First-principles data

formula & symmetry & system & method & remark & CBM effective mass [m₀] \\
\hline
LuLi$_{2}$KSb$_{2}$ & P$\bar{3}$m1, No. 164 & - & DFT-LDA & - & 0.51 \\
SrPbPt$_{2}$F$_{12}$ & R$\bar{3}$m & - & DFT (PBEsol) & doubtful & 1.32 \\
CaCu3SiGe3O12 & R-3 & - & GAM & - & 4.20 \\
MgPSe$_{3}$ & R$\bar{3}$ & nanosheet, 1 layer & MVS & - & 0.44 \\
SnZnS$_{2}$ & P6$_{3}$mc & - & rVV10 & - & 0.33 \\
BaSrTi$_{2}$O$_{6}$ & P4mm & - & vdW-DF-cx & - & 0.58 \\
Rb$_{2}$K$_{2}$LiAgAs$_{2}$ & P$\bar{1}$ & - & DFT (PBEsol) & - & 0.24 \\
Y$_{2}$CI$_{2}$ & R$\bar{3}$m & - & HSE06+D3 & - & 0.49 \\
SnTaNbO$_{6}$ & Cm & - & DFT (PBEsol) & - & 0.97 \\
CdHgSSe & Cm & - & DFT (r2SCAN) & doubtful: the gap is so narrow that the bands may be inverted & 0.04 \\
Mo3S2Se4 & Cm & sheet, 2 layers & DFT (r2SCAN) & - & 0.50 \\
Cu4C4N4SeS3 & Cm & - & DFT (r2SCAN) & doubtful & 0.81 \\
In$_{6}$TeS$_{2}$Se$_{3}$ & Cm & nanosheet, 2 layers & r²SCAN+D3(BJ) & - & 0.19 \\
Sr$_{2}$Bi$_{2}$NiTe$_{2}$O$_{12}$ & R$\bar{3}$ & - & DFT (r2SCAN) & - & 1.72 \\
InSbSe & Pm & - & PBEsol+D3 & - & 0.35 \\
Cs$_{4}$RhO$_{4}$ & C2/m & - & DFT (PBEsol) & doubtful & 2.86 \\
ScSeCl & Pmmn & nanosheet, 1 layer & rVV10 & doubtful: two programs disagree under rVV10 & 3.54 \\
Ag$_{2}$Ga$_{2}$SSe$_{3}$ & C2 & - & WC & - & 0.08 \\
Mg$_{2}$MnCl$_{6}$ & C2/m & - & r²SCAN+rVV10 & doubtful & 1.95 \\
Pb$_{3}$CdSSe$_{3}$ & Imm2 & - & optB88-vdW & - & 0.43 \\
GaAl$_{4}$P$_{4}$As & Cm & - & DFT (PBEsol) & doubtful & 0.32 \\
Cd$_{2}$Zn$_{2}$S$_{3}$Se & R3m & - & r²SCAN+D4 & - & 0.16 \\
MgCdSSe & Cm & - & DFT (r2SCAN) & - & 0.20 \\
YAgSe$_{2}$ & P$\bar{3}$m1 & - & HISS & - & 0.65 \\
Cd2Zn3Se2Te3 & Cm & - & DFT (PBEsol) & - & 0.07 \\
KNa$_{2}$VO$_{4}$ & I$\bar{4}$2m & - & hybrid DFT (HSE06) & - & 1.90 \\
MgAl$_{2}$Se$_{3}$S & Cm & - & SCAN & - & 0.24 \\
HfP2O6Cl2 & P-3m1 & - & DFT-LDA & doubtful & 0.95 \\
SrCdAsI & R$\bar{3}$m & nanosheet, 2 layers & HSE12 & - & 0.11 \\
SrCaSi & F$\bar{4}$3m & - & rSCAN & - & 0.51 \\
H6SeSBr2 & R3m & - & r²SCAN+D3(BJ) & doubtful: it relaxed to a cell whose proportions differ from the given one's by over 8% & 0.54 \\
LaYSi$_{2}$O$_{7}$ & C2 & - & DFT (PBEsol) & - & 0.55 \\